| Compound | System | Functional | Remark | Result |
|---|---|---|---|---|
| reaction Ir(MeCp)(cod)* + O* → Ir(cyclo[C(CH2)CHCHCHCH])(cod)* + OH* on Ir(211) | cod: 1,5-cyclooctadiene | rev-vdW-DF2 | - | TS C···H distance (bond cleavage) 1.42 Å; transition-state H–O distance for the bond being formed 1.16 Å; magnitude of the imaginary vibrational wavenumber at the saddle point, slab kept rigid 1278 cm^-1; q<sub>ads</sub>(TS), net Bader charge -0.67 e; ZPE correction to E<sub>a</sub>,fwd -0.12 eV |
| reaction MoO2(acac)2* → MoO2(CH3C(O)CC(CH3)O)(acac)* + H* on Mo(110) precovered with 11.4 Si per nm² | 1.75 nm² cell, acac: acetylacetonate | rev-vdW-DF2 | the barrier may be too high, as the path starts above the reactants' lowest state | TS C···H distance (bond cleavage) 1.59 Å; magnitude of the imaginary vibrational wavenumber at the saddle point, slab kept rigid 1020 cm^-1; q<sub>ads</sub>(TS), net Bader charge -4.35 e; ZPE correction to E<sub>a</sub>,fwd -0.16 eV |
| reaction of adsorbed cyclo[C(C(C)(CH<sub>3</sub>))CHCHC(CH)CHCH] with adsorbed O to adsorbed cyclo[C(C(C)(CH<sub>3</sub>))CHCHC(C)CHCH] and OH on Ru(10-11) | - | rev-vdW-DF2 | - | TS C···H distance (bond cleavage) 1.38 Å; transition-state H–O distance for the bond being formed 1.20 Å; magnitude of the imaginary vibrational wavenumber at the saddle point, slab kept rigid 1329 cm^-1; q<sub>ads</sub>(TS), net Bader charge -1.82 e; ZPE correction to E<sub>a</sub>,fwd -0.13 eV |
| reaction Co(Me-amd)* → Co(CH3NC(CH3)NCH2)* + H* on Co(0001) | Me-amd: N,N'-dimethylacetamidinate | rev-vdW-DF2 | - | TS C···H distance (bond cleavage) 1.51 Å; magnitude of the imaginary vibrational wavenumber at the saddle point, slab kept rigid 938 cm^-1; q<sub>ads</sub>(TS), net Bader charge -0.34 e; ZPE correction to E<sub>a</sub>,fwd -0.17 eV |
| the reaction CH3C(CH2)NH2* → CH2C(CH2)NH2* + H* on Ni-terminated δ-Ni2Si(100) (axes b < a < c) | - | rev-vdW-DF2 | - | TS C···H distance (bond cleavage) 1.56 Å; magnitude of the imaginary vibrational wavenumber at the saddle point, slab kept rigid 962 cm^-1; q<sub>ads</sub>(TS), net Bader charge -0.01 e; ZPE correction to E<sub>a</sub>,fwd -0.17 eV |
| the reaction CH3CH2CHCH2* → CH3CHCHCH2* + H* on Rh(111) | - | rev-vdW-DF2 | - | TS C···H distance (bond cleavage) 1.36 Å; magnitude of the imaginary vibrational wavenumber at the saddle point, slab kept rigid 369 cm^-1; q<sub>ads</sub>(TS), net Bader charge -0.01 e; ZPE correction to E<sub>a</sub>,fwd -0.08 eV |
| CH<sub>2</sub>C(CH)OH(a) → CHC(CH)OH(a) + H(a) on the Ni(111) facet | - | rev-vdW-DF2 | - | TS C···H distance (bond cleavage) 1.69 Å; magnitude of the imaginary vibrational wavenumber at the saddle point, slab kept rigid 840 cm^-1; q<sub>ads</sub>(TS), net Bader charge -0.62 e; ZPE correction to E<sub>a</sub>,fwd -0.13 eV |
| the reaction CHNH2* → CNH2* + H* on Ni/Si-terminated NiSi(111) | - | rev-vdW-DF2 | - | TS C···H distance (bond cleavage) 1.62 Å; magnitude of the imaginary vibrational wavenumber at the saddle point, slab kept rigid 949 cm^-1; q<sub>ads</sub>(TS), net Bader charge -1.35 e; ZPE correction to E<sub>a</sub>,fwd -0.21 eV |